First-principles data

NbWMo [P3m1], neutral W vacancy, 27-atom cell, from the pure elements by TPSS (remark: doubtful: it includes the strain energy of another functional's geometry) → defect formation enthalpy ΔH$_{f}$ 4.27 eV
Hf$_{3}$CN$_{2}$ [P2/m, No. 10], O substitutional on N (ON) (site 2 of 3), 1 in every 8 substituted by PBEsol → substitution energy E$_{sub}$ -1.07 eV
TiMoSeTe$_{3}$ [P3m1, No. 156], Sb substitutional on Te (SbTe) (site 1 of 3), 1 in every 12 substituted by LDA → density of states N(E) averaged over approximately E$_{F}$ ± 0.4 eV 0.490 states/eV per atom
InGaSe2 [P3m1], sheet, 1 layer by PBE+D3(BJ) → ⟨d$_{NN}$⟩ 2.573 Å, height difference Δz between the highest and lowest atoms 5.133 Å, a-axis length 3.891 Å
Rh3Al [P63/mmc], (0001) surface, 6.5 Å film by BLYP → density of states N(E) averaged over approximately E$_{F}$ ± 0.2 eV 1.261 states/eV per atom
CaCu$_{2}$Pt$_{3}$ [Cmmm, No. 65] by revPBE → E$_{f}$ -0.46 eV per atom
WN [P63/mmc], neutral W vacancy, 36-atom cell, N-rich by PET-MAD-S 1.6 (machine-learned potential) → defect formation enthalpy ΔH$_{f}$ -1.96 eV
NbSeTe [P$\bar{3}$m1, No. 164], 2D slab, 5L by PBE+D3(BJ) → cleavage energy E$_{cl}$ 0.62 J/m^2
CaHfSi$_{2}$ [Amm2, No. 38], (010) facet, 10.0 Å thick film by rVV10 → D(E$_{F}$) 0.570 states/eV per atom
zinc-blende SiGe, (110) facet, film thickness: 17.6 Å, termination: H by rSCAN → calculated bandgap energy 1.04 eV [expt.: Si0.5Ge0.5 (alloy, amorphous): optical gap = 1.43 eV (film, hydrogenated a-Si,Ge:H, about 50 at.% Ge, magnetron sputtered, Tauc plot)]
Al5PAs4 [I-4m2] by PET-MAD-S 1.6 (machine-learned potential) → wavenumber of the lowest-lying optical phonon at the Brillouin zone centre (negative if imaginary) 76.37 cm^-1
Ti$_{3}$Co$_{2}$NiSi$_{3}$ [Amm2, No. 38], (110) facet, 7.0 Å thick film by r2SCAN (remark: doubtful: it includes the strain energy of another functional's geometry) → surface energy γ 2.73 J/m^2